DFT results

HgCd<sub>2</sub>S<sub>2</sub>Se (#44) was studied in PBEsol, where its G<sub>H</sub> equals 16.28 GPa, its Young's modulus (Voigt–Reuss–Hill average) equals 44.67 GPa, its ν (Hill average) equals 0.372, its longitudinal sound velocity v<sub>l</sub> (polycrystalline) equals 3.639 km s⁻¹ and its polycrystalline shear wave velocity equals 1.644 km s⁻¹. carborundum (#194) was studied in LDA (remark: doubtful: it includes the strain energy of another functional's geometry), where its energy difference ΔE with respect to the P3m1 phase equals 767.6 meV per atom. Within MACE-MPA-0 (machine-learned potential), LuInN2 (P4/mmm) is found to have a formation energy from the elements of -0.8 eV/atom. Within PBE, IrRhO<sub>4</sub> (#65) is found to have a lowest optical-branch frequency at the BZ center (negative for an imaginary mode) of 121.0 1/cm. Within PBE, La2Y3LuO9 (Cm) (-3% biaxial strain in the (100) plane) is found to have a distance from La to its farthest first-shell neighbor of 2.993 Å and an out-of-plane strain normal to (100) of 3.423 %. Within GFN1-xTB (tight binding), AlB<sub>3</sub>N<sub>3</sub>P (#25) (at a pressure of 4.5 GPa) is found to have a CBM effective mass of 0.52 mₑ. B2 ScMg (#221) was studied in PBEsol (remark: without LO-TO splitting), where its highest phonon wavenumber at q = 0 (without LO–TO splitting) equals 265 1/cm. An atomically thin sheet of SnZrS<sub>4</sub> was studied in PBEsol, where its EA equals 6.3 eV.